Crystal & Space group & Case & Functional & Remark & Result \\
\hline
clinopyroxene magnesium metagermanate & - & Au incorporated on the Mg sublattice (Au_Mg) (site 2 of 2), dopant: Au, 25% & OFR2 & - & total magnetic moment per cell 0.999 μ_B; max. atomic spin moment m_s 0.507 μ_B \\
Mg₃CdZn₂S₆ & Cm & Bi incorporated on the Mg sublattice (Bi_Mg) (site 1 of 3), site fraction 1/9 & r²SCAN & - & total magnetic moment per cell 1 μ_B; max. atomic spin moment m_s 0.303 μ_B \\
IrN₂ (iridium pernitride) & P2₁/c & Cr incorporated on the Ir sublattice (Cr_Ir), site fraction 1/16 & LMBJ & doubtful: the moment doesn't fit the electron count, so bands are partly filled on this k-mesh & total magnetic moment per cell 2.852 μ_B; max. atomic spin moment m_s 2.507 μ_B \\
Li2MgSi & F-43m & Pb substituting for Li (next to 4 Li and 4 Si), 1 in 32 & GGA-PBEsol & doubtful & total magnetic moment per cell 0.162 μ_B; max. atomic spin moment m_s 0.012 μ_B \\
Bi₂Ti₄O₁₁ (bismuth tetratitanate) & P-1 & P incorporated on the O sublattice (P_O) (site 5 of 6), site fraction 1/22 & LDA & - & total magnetic moment per cell 1 μ_B; max. atomic spin moment m_s 0.343 μ_B \\
GdO2 & C2/m & S substituting for O (4-fold site), 1 in 16 & r²SCAN & - & total magnetic moment per cell 56 μ_B; max. atomic spin moment m_s 6.938 μ_B \\
NaSr₂TlCl₆ & R3 & Ag incorporated on the Sr sublattice (Ag_Sr) (site 2 of 2), site fraction 1/8 & r²SCAN & - & total magnetic moment per cell 1 μ_B; max. atomic spin moment m_s 0.329 μ_B \\
Li₂PdBr₆ & P-31m & neutral Br vacancy (V_Br), 27-atom simulation cell & LDA & - & total magnetic moment per cell 1 μ_B; max. atomic spin moment m_s 0.389 μ_B \\
C15 TiCo₂ & - & Fe incorporated on the Co sublattice (Fe_Co), site fraction 1/16 & HSE & doubtful & total magnetic moment per cell 16.03 μ_B \\
BaSr2Sc2O6 & I4/mmm & neutral Sc-on-Sr antisite, 33-atom cell & r²SCAN & doubtful & total magnetic moment per cell 0.500 μ_B; max. atomic spin moment m_s 0.036 μ_B \\
GaS (gallium(II) sulfide) & R-3m & Ti incorporated on the Ga sublattice (Ti_Ga), dopant: Ti, 12.5% & optB86b-vdW & - & total magnetic moment per cell 1 μ_B; max. atomic spin moment m_s 0.754 μ_B \\
Cs₂CuMnCl₆ & I4/mmm & neutral interstitial H atom (Hᵢ), 30-atom simulation cell & OFR2 & - & total magnetic moment per cell 13 μ_B; max. atomic spin moment m_s 4.281 μ_B \\
ZrVO4F & C2/m & neutral Zr-on-V antisite, 28-atom cell & r²SCAN & - & total magnetic moment per cell 1 μ_B; max. atomic spin moment m_s 0.411 μ_B \\
MgCu₂P₂O₈ & C2 & neutral O vacancy (V_O) (site 2 of 4), 52-atom simulation cell & r2SCAN+D3(BJ) & - & total magnetic moment per cell 8 μ_B; max. atomic spin moment m_s 0.738 μ_B \\
anatase titanium dioxide & - & Y incorporated on the Ti sublattice (Y_Ti), site fraction 1/18 & BEEF-vdW & - & total magnetic moment per cell 0.999 μ_B; max. atomic spin moment m_s 0.156 μ_B \\
Li₂MgCoF₆ & R3 & Pb incorporated on the Li sublattice (Pb_Li) (6-fold site), site fraction 1/8 & r2SCAN+rVV10 & - & total magnetic moment per cell 11 μ_B; max. atomic spin moment m_s 2.556 μ_B \\
MgTe (magnesium telluride) & R3m & In incorporated on the Mg sublattice (In_Mg) (site 1 of 3), site fraction 1/21 & SCAN+rVV10 & - & total magnetic moment per cell 1 μ_B; max. atomic spin moment m_s 0.198 μ_B \\
ordered Rb₀.₅K₁.₅NaAs & P3m1 & neutral Na vacancy (V_Na) (site 2 of 2), 32-atom simulation cell & r2SCAN+rVV10 & - & total magnetic moment per cell 1 μ_B; max. atomic spin moment m_s 0.229 μ_B \\
MoTe₂ (molybdenum ditelluride) & - & Al incorporated on the Mo sublattice (Al_Mo) in a sheet, dopant: Al, 25% & LDA & - & total magnetic moment per cell 1 μ_B; max. atomic spin moment m_s 0.255 μ_B \\
MoIn₂SbO₈ & Cmmm & neutral O vacancy (V_O) (next to 1 In, 1 Mo and 1 Sb), 24-atom simulation cell & optPBE-vdW & not the ground state; doubtful: the moment doesn't fit the electron count, so bands are partly filled on this k-mesh & total magnetic moment per cell 0.994 μ_B; max. atomic spin moment m_s 0.649 μ_B \\
MgZn2S3 & Cmc21 & neutral Zn vacancy, 48-atom cell & r2SCAN+D4 & - & total magnetic moment per cell 1.972 μ_B; max. atomic spin moment m_s 0.282 μ_B \\
CdCoC2O6 & R-3 & N substituting for O, 1 in 24 & GGA-PBEsol & - & total magnetic moment per cell 13 μ_B; max. atomic spin moment m_s 2.616 μ_B \\
Mg2CdZn2S5 & I-4m2 & As substituting for S (next to 2 Cd and 2 Mg), 1 in 25 & r2SCAN+D4 & - & total magnetic moment per cell 1 μ_B; max. atomic spin moment m_s 0.373 μ_B \\
LiNbO3-type zinc metastannate & - & Mn incorporated on the Sn sublattice (Mn_Sn), site fraction 1/8 & r²SCAN & - & total magnetic moment per cell 3 μ_B; max. atomic spin moment m_s 2.707 μ_B \\